DFT results

- Cd2AlAsS2 (R3m): r2SCAN+rVV10 D_calc 4.38 g/cc, E_hull (compound itself excluded from the hull) 216 meV atom⁻¹, cohesive energy Ec 3.13 eV/atom, density of states at the Fermi level 0.14 per eV per atom
- monoclinic manganese scandium nitride MnScN2 (P21/c, #14): r²SCAN D_calc 5.07 g/cc, E_hull (compound itself excluded from the hull) 12 meV atom⁻¹, cohesive energy Ec 5.58 eV/atom, density of states at the Fermi level 0.06 per eV per atom
- monoclinic scandium indium sulfide ScIn5S4 (C2/m, #12): r2SCAN+rVV10 D_calc 5.03 g/cc, E_hull (compound itself excluded from the hull) 27 meV atom⁻¹, cohesive energy Ec 3.86 eV/atom, density of states at the Fermi level 0.14 per eV per atom
- monoclinic cesium cadmium vanadium selenide Cs3CdVSe5 (C2/m, #12): r²SCAN D_calc 3.98 g/cc, cohesive energy Ec 3.16 eV/atom
- monoclinic platinum zirconium iridium sulfide PtZrIrS5 (Pm, #6): r2SCAN+rVV10 D_calc 6.80 g/cc, E_hull (compound itself excluded from the hull) 66 meV atom⁻¹, cohesive energy Ec 5.32 eV/atom, density of states at the Fermi level 0.08 per eV per atom
- monoclinic HfSi2N4 (C2/c, #15): r²SCAN D_calc 6.12 g/cc, E_hull (compound itself excluded from the hull) 87 meV atom⁻¹, cohesive energy Ec 6.37 eV/atom
- orthorhombic zinc scandium molybdenum sulfide ZnScMoS4 (Imma, #74): r²SCAN D_calc 4.01 g/cc, E_hull (compound itself excluded from the hull) 86 meV atom⁻¹, cohesive energy Ec 4.57 eV/atom
- orthorhombic niobium silicide Nb8Si (Immm, #71): r²SCAN D_calc 8.11 g/cc, E_hull (compound itself excluded from the hull) 8 meV atom⁻¹, cohesive energy Ec 6.45 eV/atom, density of states at the Fermi level 0.94 per eV per atom
- cubic iron molybdenum oxide Fe3MoO6 (Ia-3, #206): r2SCAN+U D_calc 5.48 g/cc
- tetragonal Li2Ru2BAs2 (I4/mmm, #139): r²SCAN D_calc 5.83 g/cc, E_hull (compound itself excluded from the hull) 195 meV atom⁻¹, cohesive energy Ec 4.31 eV/atom, density of states at the Fermi level 0.55 per eV per atom
- CsRbAu2 (Amm2): r²SCAN D_calc 6.66 g/cc, E_hull (compound itself excluded from the hull) 5 meV atom⁻¹, cohesive energy Ec 2.40 eV/atom
- tetragonal chromium platinum nitride Cr3PtN (P-4m2, #115): r²SCAN D_calc 9.80 g/cc, E_hull (compound itself excluded from the hull) 18 meV atom⁻¹, cohesive energy Ec 4.70 eV/atom, density of states at the Fermi level 0.74 per eV per atom
- monoclinic tungsten molybdenum nitride WMo3N6 (Cm, #8): r²SCAN D_calc 8.54 g/cc, E_hull (compound itself excluded from the hull) -24 meV atom⁻¹, cohesive energy Ec 5.92 eV/atom, density of states at the Fermi level 0.02 per eV per atom
- InGe (P-1): r²SCAN D_calc 6.12 g/cc, cohesive energy Ec 3.12 eV/atom, density of states at the Fermi level 0.20 per eV per atom
- BiPa2S6 (C2/m): r2SCAN+rVV10 D_calc 6.78 g/cc, E_hull (compound itself excluded from the hull) 77 meV atom⁻¹, cohesive energy Ec 5.22 eV/atom, density of states at the Fermi level 0.31 per eV per atom
- monoclinic chromium ruthenium oxide CrRuO5 (P21/c, #14): r2SCAN+rVV10 D_calc 5.51 g/cc, E_hull (compound itself excluded from the hull) 79 meV atom⁻¹, cohesive energy Ec 4.95 eV/atom, density of states at the Fermi level 0.39 per eV per atom
- hexagonal Ba2CeTi3H3O6 (P63/mmc, #194): r²SCAN D_calc 5.68 g/cc, E_hull (compound itself excluded from the hull) 51 meV atom⁻¹, cohesive energy Ec 5.53 eV/atom, density of states at the Fermi level 0.27 per eV per atom
- cubic intermetallic ScFeOs2 (Fm-3m, #225): r²SCAN D_calc 13.55 g/cc, E_hull (compound itself excluded from the hull) 337 meV atom⁻¹, cohesive energy Ec 6.21 eV/atom, density of states at the Fermi level 0.55 per eV per atom
- monoclinic intermetallic Cu3In (C2/m, #12), no spin: r²SCAN D_calc 8.60 g/cc, cohesive energy Ec 3.53 eV/atom, density of states at the Fermi level 0.302 per eV per atom
- monoclinic nickel palladium telluride Ni3Pd13Te2 (C2/m, #12): PBEsol D_calc 11.42 g/cc, E_hull (compound itself excluded from the hull) 53 meV atom⁻¹, density of states at the Fermi level 1.20 per eV per atom
- tetragonal barium silver oxide BaAg2O2 (I41/amd, #141): r²SCAN D_calc 6.90 g/cc, cohesive energy Ec 3.97 eV/atom
- FeAl2O4 (I41/amd): r2SCAN+U+rVV10 D_calc 4.29 g/cc, E_hull (compound itself excluded from the hull) -6 meV atom⁻¹ [experimental value: FeAl2O4 (hercynite, Fd-3m): density = 4.265 g/cm³ (X-ray density)]
- BeZnGe2As4 (I-42m): r²SCAN D_calc 5.12 g/cc, E_hull (compound itself excluded from the hull) 15 meV atom⁻¹, cohesive energy Ec 3.29 eV/atom
- ramsdellite TiO2: r²SCAN D_calc 3.90 g/cc, E_hull (compound itself excluded from the hull) 57 meV atom⁻¹, cohesive energy Ec 6.72 eV/atom [experimental value: density = 3.87 g/cm³ (TiO2-R (ramsdellite)); TiO2 (phase not stated): cohesive energy = 1913 kJ/mol (standard enthalpy of atomisation at 298 K)]